First-principles data

Compound & System & Functional & Remark & Molecular adsorption energy (negative if bound) [eV] \\
\hline
Si(100)-2×1 fully covered by H–Si–Si–OH dimers with the same orientation along the row & bis(ethylcyclopentadienyl)ruthenium adsorbed on a full inhibitor layer of (dimethylamino)trimethylsilane (bound by SiMe3(NMe2) + H* → SiC3H9* + C2H7N; 3.4 per nm²), less one molecule per cell,, 1.18 nm² cell & r²SCAN+rVV10 & not checked against measurements & -0.93 \\
bare (100) face of TiN & (2,4-dimethylpentadienyl)(ethylcyclopentadienyl)ruthenium adsorbed on a full inhibitor layer of acetic acid (bound by AcOH → C2H3O2* + ½ H2; 5.6 per nm²), 1.78 nm² cell & r²SCAN+rVV10 & not checked against measurements; its electronic state is in doubt & -0.63 \\
amorphous Al$_2$O$_3$ surface bearing 7.2 OH groups per nm² & MoCl5 adsorbed on a full inhibitor layer of 1,2,4-triazole (bound by triazole + OH* → C2H2N3* + H2O; 2.7 per nm²), less one molecule per cell,, 1.11 nm² cell & r²SCAN+rVV10 & not checked against measurements; includes a rearrangement of the surface; one patch of a glass that a learned potential made; the slab has a lower form & -1.75 \\
methylated a-SiO$_2$ (SiOCH model) with 2.8 Si-CH$_3$ and 1.4 OH per nm² & (1-ethyl-1,4-cyclohexadiene)(ethylbenzene)ruthenium adsorbed on a full inhibitor layer of (dimethylamino)trimethylsilane (bound by SiMe3(NMe2) + H* → SiC3H9* + C2H7N; 0.7 per nm²), 1.45 nm² cell & ωB97M-V//r²SCAN+rVV10 & not checked against measurements; crowded by its periodic images; one patch of a glass that a learned potential made; the slab may have a lower form & -0.90 \\
bare W(110) & MoCl5 adsorbed on a full inhibitor layer of methanesulfonic acid (bound by MeSO3H → CH3SO3* + ½ H2; 6.1 per nm²), less one molecule per cell,, 1.48 nm² cell & optB88-vdW//r²SCAN+rVV10 & not checked against measurements & -2.14 \\
AlN(0001) slab in which three of every four top aluminum atoms carry NH$_2$ and the fourth carries NH$_3$ & bis(acetylacetonato)dioxomolybdenum adsorbed, 1.00 nm² cell & rev-vdW-DF2//r²SCAN+rVV10 & not checked against measurements; crowded by its periodic images; the polar slab has an unscreened field & -0.90 \\
amorphous Si3N4 with 4.3 NH2 and 4.3 NH per nm² & MoO2Br2 adsorbed on a full inhibitor layer of acetylacetone (enol) (bound by Hacac + NH2* → C5H7O2* + NH3; 3.4 per nm²), 1.16 nm² cell & r²SCAN+rVV10 & not checked against measurements; one patch of a glass that a learned potential made; the slab has a lower form & -1.00 \\
bare Ru(0001) & tetrakis(dimethylamido)titanium adsorbed on a full inhibitor layer of bis(dimethylamino)dimethylsilane (bound by SiMe2(NMe2)2 → SiC6H17N2* + ½ H2; 1.9 per nm²), less one molecule per cell,, 1.57 nm² cell & r²SCAN+rVV10 & not checked against measurements; it binds more strongly between the inhibitors & -1.19 \\
amorphous HfO$_2$ surface bearing 6.7 OH groups per nm² & bis(ethylcyclopentadienyl)ruthenium adsorbed on a full inhibitor layer of trimethoxy(propyl)silane (bound by Si(nPr)(OMe)3 + H* → SiC5H13O2* + CH4O; 2.5 per nm²), 1.19 nm² cell & optB88-vdW//r²SCAN+rVV10 & not checked against measurements; one patch of a glass that a learned potential made & -0.96 \\
amorphous TiO$_2$ surface bearing 4.1 OH groups per nm² & tricarbonyl(trimethylenemethane)ruthenium adsorbed on a full inhibitor layer of acetic acid (bound by AcOH + OH* → C2H3O2* + H2O; 4.1 per nm²), 1.46 nm² cell & r²SCAN+rVV10 & not checked against measurements; one patch of a glass that a learned potential made & -0.79 \\
clean Mo(110) & triethylaluminium adsorbed on a full inhibitor layer of (dimethylamino)trimethylsilane (bound by SiMe3(NMe2) → SiC5H14N* + ½ H2; 2.0 per nm²), less one molecule per cell,, 1.54 nm² cell & optB88-vdW//r²SCAN+rVV10 & not checked against measurements & -2.31 \\
wurtzite-phase ZnO(0001) hydroxylated to a coverage of 5.6 bridge-bonded OH per nm² & tetrakis(dimethylamido)hafnium adsorbed, 1.08 nm² cell & HSE06-D3(BJ)//r²SCAN+rVV10 & not checked against measurements; includes a rearrangement of the surface; the polar slab has an unscreened field & -3.50 \\